Q: What does DFT (r2SCAN) give for O_i defect in amorphous In-Ga-Zn oxide, cation ratio In:Ga:Zn = 2:1:1 (-1 charge state, O coordinated by two Ga (1.94, 1.98 Å) and one In (2.29 Å)) (remark: a learned potential made the glass; a lower form of another sort isn't counted)?
A: The Bader charge on that O atom is -1.06 e.